| formula | system | method | remark | result |
|---|---|---|---|---|
| reaction [Bi(NH3)2(H2O)6]³⁺ + NH3 ⇌ [Bi(NH3)3(H2O)5]³⁺ + H2O in aqueous solution | - | r²SCAN-D4/SMD//B3LYP-D4 with 12 explicit outer waters | the same calculation in ωB97M-V/SMD missed its lab check; the method's mean absolute error on like measurements is 2.9 log units | log stability constant (log₁₀ K) at 25 °C 1.0 |
| third transition state in the aqueous cleavage of the Si-H bond of Si(OSiH3)(SiH3)2-H (a cluster model of silicon's native oxide) by water (helped by H3PO4) | 3 further explicit waters, etchant at 1 mol/L, associative path; at this point: Si-H breaks and 2 H transfers | B3LYP-D4/C-PCM | - | distance between the central Si and the leaving H 1.801 angstrom; abs(ν_imag) 719 cm-1 |
| •N≡Ga3 dangling bond with an added F, near the interface of SiO2 on polar-face Al0.25Ga0.75N | at a depth of 1.1 Å in Al0.25Ga0.75N, measured from interface 2 between its N face (000-1) and SiO2 | TASK | one site in one model; one charge is only metastable; a lower structure may be missing; the carrier is trapped on other atoms nearby; the same calculation in HSE06 missed its lab check | +2/+1 CTL relative to the Al0.25Ga0.75N VBM -0.93 eV |
| aqueous reaction H3PO4 + Sc(OH)2(OScCl2(H2O))(H2O) → ScCl2(OP(O)(OH)2)(H2O) + Sc(OH)3(H2O) | purely implicit solvation in pure water, undissociated molecules at 1 M | DLPNO-CCSD(T)/CBS//B3LYP-D4 plus ωB97M-V/SMD solvation | checked against only a few measurements | ΔG_rxn at 25 °C 6.8 kJ/mol |